Computed values

[PET-OMat-S+D3(BJ) (machine-learned potential)] monoclinic ordered BiSbSe0.5Te2.5 in No. 6, 2D sheet, number of layers: 2: cleavage energy = 0.41 J/m2
[PBE+D3(BJ)] Hf3S5Se in R3, sheet, 3 layers: cleavage energy = 0.42 J/m2
[PBEsol+D3] In3Se2S in Cm, sheet, 2 layers: cleavage energy = 0.42 J/m2
[PET-OMat-S+D3(BJ) (machine-learned potential)] Sb2SeTe2 in R-3m, sheet, 1 layer: cleavage energy = 0.39 J/m2
[PBE+D3(BJ)] beta-indium(II) selenide, 2D sheet, layer count 1: cleavage energy = 0.30 J/m2
[rev-vdW-DF2] α-germanium(II) selenide in No. 62, 2D sheet, number of layers: 2 (remark: doubtful): cleavage energy = 0.48 J/m2
[PBE+D3(BJ)] monoclinic Hf2ZrSe6 in No. 12, 2D sheet, number of layers: 2: cleavage energy = 0.45 J/m2
[PBE+D3(BJ)] rhombohedral ZnGeBr6 in No. 146, 2D sheet, number of layers: 2: cleavage energy = 0.21 J/m2
[r²SCAN+D3(BJ)] MoSSe in Cm, sheet, 2 layers: cleavage energy = 0.45 J/m2
[PBE+D3(BJ)] rhombohedral Hg3B2O6 in No. 167, 2D sheet, number of layers: 2: cleavage energy = 0.47 J/m2
[PBE+D3(BJ)] rhombohedral tungsten(IV) sulfide, 2D sheet, number of layers: 2: cleavage energy = 0.57 J/m2
[PBE+D3(BJ)] Janus PtSSe in P3m1, sheet, 5 layers: cleavage energy = 0.76 J/m2